Computed values

Experiment gives ZnTe (F-43m) a zone-centre LO phonon of 206 cm⁻¹ (zincblende, single crystal, 298 K, Raman scattering). With revPBE, we obtain for zinc-blende ZnTe a highest Γ-point phonon frequency including LO-TO splitting of 189 cm^-1 and a LO phonon frequency at Γ of 189 cm^-1.
Calculations on alpha-KHF2 with r2SCANh yield a highest Γ-point phonon frequency including LO-TO splitting of 1694 cm^-1.
Calculations on scheelite SrWO4 with HSE06 yield a highest Γ-point phonon frequency including LO-TO splitting of 955 cm^-1.
Calculations on beta-Cs2SO4 with RPBE yield a highest Γ-point phonon frequency including LO-TO splitting of 1076 cm^-1.
As measured, SrO (Fm-3m) has a zone-centre LO phonon of 487 cm⁻¹ (approximate, from high-frequency cut-off, second-order Raman). With HSEsol, we obtain for rock-salt SrO [Fm-3m] a highest Γ-point phonon frequency including LO-TO splitting of 484 cm^-1 and a LO phonon frequency at Γ of 484 cm^-1.
With BLYP, we obtain for anatase (TiO2) a highest Γ-point phonon frequency including LO-TO splitting of 796 cm^-1.
Calculations on monoclinic FePS3 [C2/m, no. 12] with RPBE yield a highest Γ-point phonon frequency including LO-TO splitting of 560 cm^-1.
Calculations on 2H-SnS2 with PBEsol, harmonic, on the crystal relaxed again in that yield a highest Γ-point phonon frequency including LO-TO splitting of 351 cm^-1.
With PBE0, we obtain for K2SO4 [Pnma] a highest Γ-point phonon frequency including LO-TO splitting of 1219 cm^-1.
As measured, YbS (Fm-3m) has a zone-centre LO phonon of 272 cm⁻¹ (300 K). With r2SCAN-L, we obtain for NaCl-type YbS (remark: the same as without the splitting, since it is a metal in r²SCAN-L) a highest Γ-point phonon frequency including LO-TO splitting of 222 cm^-1.
Experimentally, BaO (Fm-3m) has a zone-centre LO phonon of 440 cm⁻¹. With r²SCAN, we obtain for NaCl-type BaO a highest Γ-point phonon frequency including LO-TO splitting of 404 cm^-1 and a LO phonon frequency at Γ of 404 cm^-1.
Experiment gives Si (Fd-3m) a zone-centre LO phonon of 63 meV (300 K). With vdW-DF2, we obtain for c-Si (remark: the same as without the splitting, since it has no polar mode) a highest Γ-point phonon frequency including LO-TO splitting of 490 cm^-1.
Calculations on rock-salt NbC [Fm-3m] with PBE+D3 (remark: the same as without the splitting, since it is a metal in PBE+D3) yield a highest Γ-point phonon frequency including LO-TO splitting of 542 cm^-1.
Calculations on tetragonal ZrSiS [P4/nmm, no. 129] with optB88-vdW (remark: the same as without the splitting, since it is a metal in optB88-vdW) yield a highest Γ-point phonon frequency including LO-TO splitting of 335 cm^-1.
With r2SCAN0, we obtain for rhombohedral RbClO3 [R3m, no. 160] a highest Γ-point phonon frequency including LO-TO splitting of 1096 cm^-1.
Calculations on trigonal Rb2ZrF6 [P-3m1, no. 164] with r2SCAN, harmonic yield a highest Γ-point phonon frequency including LO-TO splitting of 582 cm^-1.
As measured, ZnSe (F-43m) has a zone-centre LO phonon of 254 cm⁻¹ (cubic). With LDA, we obtain for zinc-blende ZnSe [F-43m] a highest Γ-point phonon frequency including LO-TO splitting of 253 cm^-1 and a LO phonon frequency at Γ of 253 cm^-1.
With r2SCAN+D4, we obtain for alpha-Sb2Te3 a highest Γ-point phonon frequency including LO-TO splitting of 173 cm^-1.
With r²SCAN, we obtain for Ti3AlC2 MAX phase (remark: the same as without the splitting, since it is a metal in r²SCAN) a highest Γ-point phonon frequency including LO-TO splitting of 673 cm^-1.
With r2SCAN+D4, we obtain for cubic SiP2O7 [Pa-3, no. 205] a highest Γ-point phonon frequency including LO-TO splitting of 1368 cm^-1.
Measurements on GaSb (F-43m) find a zone-centre LO phonon of 28.8 meV (zincblende, 300 K). With r2SCAN+D4, we obtain for zinc-blende GaSb [F-43m, no. 216] a highest Γ-point phonon frequency including LO-TO splitting of 235 cm^-1 and a LO phonon frequency at Γ of 235 cm^-1.
In the lab, CaO (Fm-3m) shows a zone-centre LO phonon of 570 cm⁻¹ (rocksalt). Calculations on lime (CaO) with r2SCAN0 yield a highest Γ-point phonon frequency including LO-TO splitting of 587 cm^-1 and a LO phonon frequency at Γ of 587 cm^-1.
With r2SCAN+rVV10, we obtain for hexagonal BaMnO3 [P6_3mc, no. 186] (remark: with HSE06's ε∞) a highest Γ-point phonon frequency including LO-TO splitting of 701 cm^-1.
Measurements on NaF (Fm-3m) find a zone-centre LO phonon of 418 cm⁻¹ (cubic). With PBEsol, we obtain for rock-salt NaF a highest Γ-point phonon frequency including LO-TO splitting of 401 cm^-1 and a LO phonon frequency at Γ of 401 cm^-1.